Calculated properties

r²SCAN gives Pd4Pt3Ga (C2/m) a ⟨q_Bader⟩(Pd) of 0.04 e, a ⟨q_Bader⟩(Pt) of -0.36 e and a ⟨q_Bader⟩(Ga) of 0.93 e.